Computed values

r2SCAN+rVV10 shifted to the HSE06 gap predicts that rhombohedral Na₃LuCl₆ (R-3, no. 148) has an absorption threshold for vertical transitions at α = 1 μm⁻¹ of 6.99 eV, a calculated absorption onset relative to the band gap of 0.05 eV, an absorption threshold for vertical transitions at α = 10 μm⁻¹ of 7.09 eV, a direct absorption coefficient at 589 nm of 0.00 per μm and a limiting efficiency of a 0.5-micrometre-thick solar cell based on the direct absorption spectrum of 0.0 %.
r2SCAN+U predicts that monoclinic KCrP₄O₁₂ (C2/m, no. 12) has a saturation magnetization of 0.13 T.